Calculated properties

We ran r2SCAN+D3(BJ) on the (110) surface of monoclinic HfO2 [P21/c] (7.2 Å film) and found that its surface energy per unit area is 1.8 J/m^2.
We ran r2SCAN-L on a substitutional gallium impurity at the boron site (next to 3 As and 1 P) in In₃B₃P₅As [P3m1, trigonal] (1 in every 9 substituted) (remark: doubtful: it includes the strain energy of another functional's geometry) and found that its energy of substitution is -1.3 eV.
When a neutral zirconium-on-aluminum antisite in intermetallic Zr₂TiAl₃ [P6₃/mmc, hexagonal] (calculated in a cell of 36 atoms) is calculated with r2SCAN+SOC (remark: doubtful: the average over energy may be far from the value at the Fermi level itself, and can even change the other way), the near-Fermi-level density of states (DOS, window half-width ≈ 0.4 eV) is 0.854 states/eV per atom.
When TeP₂O₆F₂ [P-3, trigonal] is calculated with HSE06+D3, the volume per atom is 15 Å³ per atom.
When lead tin sulfide (Pb₃SnS₄) [P2₁/m, monoclinic] is calculated with LDA, the computed lowest direct band-gap energy E_dir is 0.620 eV.
We ran PET-MAD-S 1.6 (machine-learned potential) on a substitutional tellurium impurity at the selenium site (next to 1 Ca and 3 Mo) in Chevrel phase CaMo₆Se₈ (1 in every 16 substituted) and found that its energy of substitution is 0.9 eV.
When a substitutional sodium impurity at the aluminum site in 2H-AlN (1 in every 24 substituted) is calculated with PBEsol, the energy of substitution is 7.3 eV.
When a neutral Pt vacancy (site 3 of 5) in MoCoPt14 [P4/mmm] (32-atom cell) is calculated with r2SCAN+rVV10, the near-Fermi-level density of states (DOS, window half-width ≈ 0.4 eV) is 1.110 states/eV per atom, the spin polarisation in the vicinity of the Fermi level is -3.99 % and the largest local magnetic moment (spin contribution) is 2.327 μB.
When intermetallic HfScAl₃ [C2, monoclinic] is calculated with PBEsol, the formation energy from the elements is -0.4 eV per atom.
We ran PBEsol on InAlBSb₃ [Cm, monoclinic] and found that its near-Fermi-level density of states (DOS, window half-width ≈ 0.4 eV) is 0.089 states/eV per atom.
When Cd substituting for Ga in InGaAlSb3 [P2] (1 in 4) is calculated with HSE06, the computed largest energy gap near the Fermi level is 0.649 eV and the computed energy gap between occupied and unoccupied states is 0.000 eV.
We ran HSEsol on a neutral Ge vacancy (10-fold site) in HfTi3Ge2Si6 [C2] (36-atom cell) and found that its near-Fermi-level density of states (DOS, window half-width ≈ 0.4 eV) is 0.329 states/eV per atom.